Simulation summary

When the etch step (*Ge)2GeBr2 + HBr(g) → (*Ge)GeBr3 + *GeH (HBr breaking the Ge-Ge back bond; once the site has reacted with 1 Br2) on Br/Ge(100)-(2×1) with Br-Ge-Ge-Br dimers (A_cell = 1.28 nm²) is calculated with r2SCAN+rVV10 (remark: includes the strain of a crowded layer; one ligand starts as a bridge to another atom; other bonds change too), the Ge-Br distance at the transition state (a bond that the reaction forms) is 2.54 Å, the Ge-H distance at the transition state (a bond that the reaction forms) is 1.79 Å, the scissile Br–H bond length in the transition structure is 1.93 Å, the scissile Ge–Ge bond length in the transition-state geometry is 2.54 Å and the lower-bound value of the transition structure's imaginary frequency is 627 cm⁻¹.